oxygen vacancy near the a-SiO2/a-InGaZnO4 interface (model 2) (6.6 Å into the amorphous InGaZnO4 from interface 1, total charge 0, reaction: the O vacancy + H2 → 2 H on its cations) was studied in r²SCAN+rVV10 (remark: one path at one site in one model; not checked against measurements), where its EIS relative to neutral site + H2(g) equals 0.39 eV, its apparent activation energy relative to the separated neutral site and gas-phase H2 equals 1.53 eV and its ΔEFS vs. neutral site + H2(g) equals -0.27 eV.